DFT results

HSE06 gives the V_O-H_i associate in ordered Hf0.5Zr0.5O2 (Pc) (O site, 2 Hf + 1 Zr neighbours at a mean 2.11 Å, net moment 1 μB at charge +2 and 0 μB at charge +1, metastable form at charge +2) (remark: one charge is never the lowest (negative U); the pair isn't bound at some charges; such values missed their lab check) an E(q = +2, R_eq of q = +1) − E(q = +2, R_eq of q = +2) of 0.77 eV.

HSE06 gives V_C in 3C-carborundum (F-43m) (μ_tot(q = +1) = 1 μB, μ_tot(q = 0) = 0 μB) (remark: such values missed their lab check) an E(q = +1, R_eq of q = 0) − E(q = +1, R_eq of q = +1) of 0.71 eV, a HR factor, q = +1, starting at the q = 0 geometry of 17, a ħω_eff, charge state q = +1, along the +1/0 configuration coordinate of 37 meV, an E(q = 0, R_eq of q = +1) − E(q = 0, R_eq of q = 0) of 0.62 eV, a HR factor, q = 0, starting at the q = +1 geometry of 14 and a ħω_eff, charge state q = 0, along the +1/0 configuration coordinate of 40 meV.

HISS predicts that the Al_Si-Se_Si associate in diamond cubic elemental silicon (μ_tot(q = +1) = 0 μB, μ_tot(q = 0) = 1 μB) (remark: such values missed their lab check) has an E(q = +1, R_eq of q = 0) − E(q = +1, R_eq of q = +1) of 0.05 eV, a HR factor, q = +1, starting at the q = 0 geometry of 2.2, a ħω_eff, charge state q = +1, along the +1/0 configuration coordinate of 24 meV, an E(q = 0, R_eq of q = +1) − E(q = 0, R_eq of q = 0) of 0.05 eV, a HR factor, q = 0, starting at the q = +1 geometry of 2.0 and a ħω_eff, charge state q = 0, along the +1/0 configuration coordinate of 22 meV.

r2SCAN predicts that the H_i-O_i associate in monoclinic hafnium dioxide (μ_tot(q = +2) = 1 μB, μ_tot(q = +1) = 0 μB, q = +1 in a metastable atomic configuration) (remark: the pair isn't bound at some charges; one charge is only metastable; from an extrapolated curve; such values missed their lab check) has an E(q = +2, R_eq of q = +1) − E(q = +2, R_eq of q = +2) of 1.09 eV.

r2SCAN gives C on O's site next to a vacancy of O in α-Al2O3 (R-3c) (net spin 1 μB at charge -1 and 0 μB at charge -2, in a metastable form at charge -1) (remark: such values missed their lab check) an E(q = -1, R_eq of q = -2) − E(q = -1, R_eq of q = -1) of 1.28 eV, a HR factor, q = -1, starting at the q = -2 geometry of 20, a ħω_eff, charge state q = -1, along the -1/-2 configuration coordinate of 54 meV, an E(q = -2, R_eq of q = -1) − E(q = -2, R_eq of q = -2) of 1.35 eV, a HR factor, q = -2, starting at the q = -1 geometry of 20 and a ħω_eff, charge state q = -2, along the -1/-2 configuration coordinate of 58 meV.

DD-r²SCAN predicts that interstitial Ta in β-Si3N4 (P63/m) (net spin 3 μB at charge +2 and 2 μB at charge +1) (remark: such values missed their lab check) has an E(q = +2, R_eq of q = +1) − E(q = +2, R_eq of q = +2) of 0.68 eV, a HR factor, q = +2, starting at the q = +1 geometry of 9.0, a ħω_eff, charge state q = +2, along the +2/+1 configuration coordinate of 64 meV, an E(q = +1, R_eq of q = +2) − E(q = +1, R_eq of q = +1) of 0.63 eV, a HR factor, q = +1, starting at the q = +2 geometry of 8.5 and a ħω_eff, charge state q = +1, along the +2/+1 configuration coordinate of 60 meV.